DFT results

GGA-PBEsol run on Sc5Bi (Cmmm, No. 65) finished: lowest optical phonon at the zone centre (negative if imaginary) = 89.26 cm⁻¹
EAM (force field) run on Fe2CoPt2Ni (P4mm, No. 99) finished: lowest optical phonon at the zone centre (negative if imaginary) = 66.94 cm⁻¹
PET-OMat-S (machine-learned potential) run on Mg2MnGaN4 (Pmn21) finished: lowest optical phonon at the zone centre (negative if imaginary) = 114.9 cm⁻¹
PET-OMat-S (machine-learned potential) run on MnCo2Al3 (P4/mmm) finished: lowest optical phonon at the zone centre (negative if imaginary) = 158.5 cm⁻¹
Stillinger-Weber (force field) run on CdHg2S3 (Imm2, No. 44) finished: lowest optical phonon at the zone centre (negative if imaginary) = 70.37 cm⁻¹
rVV10 run on LaTe2S (Cmcm) finished: lowest optical phonon at the zone centre (negative if imaginary) = 31.14 cm⁻¹
GGA-PBEsol run on Sc3Ir2Cu (Cmmm, No. 65) finished: lowest optical phonon at the zone centre (negative if imaginary) = 48.73 cm⁻¹
GGA-PBEsol run on ZrRuPdGa (I-4m2) finished: lowest optical phonon at the zone centre (negative if imaginary) = 137.4 cm⁻¹